Computed values

According to revTPSS, Na3Tl3Ga2N6 (space group P-6) (on the lattice of Na3In3Ga2N6) has a density of states within about 0.4 eV of the Fermi level of 0.441 states/eV per atom. At the GGA-PBEsol level, Fe2PtNi9 (space group Cmmm) (+1.5% [001] uniaxial strain) shows a density of states within about 0.4 eV of the Fermi level of 1.104 states/eV per atom, a spin polarisation near the Fermi level of -50.35 %, a largest spin moment on one atom of 2.825 μB, an energy relative to the unstrained cell of 1.275 meV/atom and a uniaxial stress, positive in tension of 2.481 GPa. According to PET-OMat-S (machine-learned potential), cubic perovskite AgNiF3 (space group Pm-3m) has a volume of 12.9 Å³/atom. At the PET-OMat-S (machine-learned potential) level, FeZnPb2O6 (space group R3) (-1.5% [0001] uniaxial strain) shows a volume of 12.9 Å³/atom. According to r2SCANh, CsPbBr3 (space group P4/mbm) has a theoretical band gap of 2.71 eV. At the MACE-MPA-0 (machine-learned potential) level, CoNiCu (space group P3m1) shows a bulk modulus of 172 GPa. According to r²SCAN, Al4BP5 (space group I-4m2) (at the lattice parameters of Ga4BP5) has an elastic constant C33 of 181.0 GPa, an elastic constant C44 of 72.96 GPa, a Poisson's ratio (Hill average) of 0.263, a longitudinal speed of sound in a polycrystal of 8.626 km/s, a transverse speed of sound in a polycrystal of 4.895 km/s and an elastic Debye temperature of 614.0 K. At the GGA-PBEsol level, Ru6CoNi3 (space group P4mm) (-3.6% biaxial strain in the (001) plane, other dimensions held) (remark: doubtful) shows a largest spin moment on one atom of 0.567 μB. According to HSE, CrPt2Cd (space group P4/mmm) (at the lattice parameters of CrPt2Ag) has a density of states within about 0.4 eV of the Fermi level of 0.449 states/eV per atom and a largest spin moment on one atom of 3.274 μB. According to r2SCAN+D3(BJ), nevskite (BiSe) (space group P-3m1) (+1.5% uniaxial strain along [1-100], other dimensions held) has an energy relative to the unstrained cell of 1.476 meV/atom and a uniaxial stress, positive in tension of 1.129 GPa. At the r²SCAN level, Hf3Co4Al (space group R-3m) (at the lattice parameters of Hf3Ru4Al) shows a net moment of 0.38 μB/atom. At the rSCAN level, Hf3ZrO2Te2 (space group P3m1) shows a density of states within about 0.2 eV of the Fermi level of 0.547 states/eV per atom. According to PBEsol+DMFT, CrVCo4Al2 (space group R-3m) has a largest lasting moment of a d shell in the paramagnet of 2.781 μB and a largest instantaneous moment of a d shell of 3.190 μB. At the optPBE-vdW level, Mn3Hg3S4Te2 (space group P3m1) shows a density of states within about 0.4 eV of the Fermi level of 0.240 states/eV per atom, a spin polarisation near the Fermi level of -63.83 % and a largest spin moment on one atom of 4.350 μB. According to PET-OMat-S (machine-learned potential), Mn3Ni2Cu (space group P3m1) has an elastic constant C44 of 71.04 GPa, a Poisson's ratio (Hill average) of 0.283, a longitudinal speed of sound in a polycrystal of 5.733 km/s, a transverse speed of sound in a polycrystal of 3.153 km/s and an elastic Debye temperature of 471.8 K. According to DFT-LDA, C18H10Cl2P2 (space group P2_1/c) has a theoretical band gap of 2.65 eV. At the DFT-LDA level, Y2TiLi6 (space group P6/mmm) shows a density of states within about 0.2 eV of the Fermi level of 1.175 states/eV per atom and a largest spin moment on one atom of 0.000 μB. At the PET-MAD-S 1.6 (machine-learned potential) level, Zr2Au4Cd3 (space group P-3m1) shows a volume of 19.5 Å³/atom. At the SevenNet-0 (machine-learned potential) level, Ti2TaNbCo12 (space group P4/mmm) (+1.6% [100] uniaxial strain) shows a volume of 11.9 Å³/atom. At the HSE level, Hg8SeS3Te4 (space group C2) (remark: doubtful: it includes the strain energy of another functional's geometry) shows an energy of formation of -0.24 eV/atom. At the r2SCAN+rVV10 level, Li3MgO (space group Pm-3m) shows an energy of formation of -0.80 eV/atom. According to GFN1-xTB (tight binding), Al2GaP2As (space group I4mm) ((110) in-plane biaxial strain of +0.5%) has an energy relative to the unstrained cell of 0.552 meV/atom and a mean in-plane stress, positive in tension of 0.920 GPa. According to r²SCAN, BaCaSnBiO6 (space group F-43m) (P = 6 GPa) has a volume of 14.4 Å³/atom. According to rSCAN, YFeGa (space group P4/nmm) has a volume of 18.9 Å³/atom. At the HSE level, Nb6CuP2 (space group P-62m) (remark: without LO-TO splitting) shows a top optical phonon of 371 cm-1. At the MACE-MPA-0 (machine-learned potential) level, B4SbAs3 (space group P-43m) shows a Vickers hardness (empirical estimate) of 10.08 GPa, a longitudinal speed of sound in a polycrystal of 6.775 km/s, a transverse speed of sound in a polycrystal of 3.502 km/s and an elastic Debye temperature of 474.8 K. At the BEEF-vdW level, Ta3W2Co (space group Cmmm) (at the lattice parameters of Ta3W2Mo) shows a density of states within about 0.4 eV of the Fermi level of 0.755 states/eV per atom, a spin polarisation near the Fermi level of 14.92 % and a largest spin moment on one atom of 1.118 μB. According to PET-MAD-S 1.6 (machine-learned potential), La2Ir4GeSn3 (space group P-4m2) has a shear modulus (Hill average) of 29.25 GPa, a Young's modulus (Hill average) of 81.27 GPa, an elastic constant C11 of 160.6 GPa, an elastic constant C12 of 85.74 GPa, an elastic constant C13 of 110.1 GPa and an elastic constant C33 of 178.0 GPa. According to rVV10, C8H9NSe (space group P-1) (-0.75% biaxial strain in the (001) plane) has a volume of 10.3 Å³/atom. According to PET-OMat-S (machine-learned potential), ReRuIr4 (space group P2/m) (remark: without LO-TO splitting) has a top optical phonon of 212 cm-1. At the PET-OMat-S (machine-learned potential) level, AuInS2 (space group P42/m) shows a shear modulus (Hill average) of 3.82 GPa, a Young's modulus (Hill average) of 9.32 GPa, an elastic constant C11 of 8.33 GPa, an elastic constant C12 of -1.89 GPa, an elastic constant C13 of 3.00 GPa and an elastic constant C33 of 45.79 GPa. At the PET-OMAD-S (machine-learned potential) level, Tl2AgRhCl6 (space group Fm-3m) shows a longitudinal speed of sound in a polycrystal of 3.045 km/s, a transverse speed of sound in a polycrystal of 1.268 km/s and an elastic Debye temperature of 148.2 K.